With HISS, we obtain for Cu interstitial near the amorphous SiO2/amorphous InGaZnO4 interface (distance to interface 2 = 0.2 Å, in a-InGaZnO4, CN(O) = 4 at q = +3, CN(O) = 2 at q = +1) (remark: one site in one model; the glass itself may hold the carrier; not converged with the cell's size) a Fermi level above the amorphous InGaZnO4 VBM at which charge states +2 and +1 have equal formation energy of 2.65 eV.
With HISS, we obtain for missing O atom with S added, near the boundary of amorphous Al2O3 on amorphous InGaZnO4 (z = 0.7 Å into amorphous InGaZnO4, with z = 0 at interface 2) (remark: one site in one model; one charge is only metastable; the glass itself may hold the carrier; the passivant doesn't stay bonded at the defect; includes a wider rearrangement of the stack; an unsure charge correction; its depth differs with its charge; the same calculation in HSE06 missed its lab check) a Fermi level above the amorphous InGaZnO4 VBM at which charge states +6 and +5 have equal formation energy of 4.06 eV.